According to DFT-PBEsol, a neutral Ca-on-Ba antisite in BaCa3Pd in Pm-3m (35-atom cell) has a density of states within about 0.4 eV of the Fermi level of 0.860 states/eV per atom.
At the DFT-PBEsol level, a germanium-on-carbon substitution (next to 6 Ti) in C1 Ga1 Hf1 Ti1 in P-3m1 (1 in 8) shows a density of states within about 0.4 eV of the Fermi level of 0.396 states/eV per atom.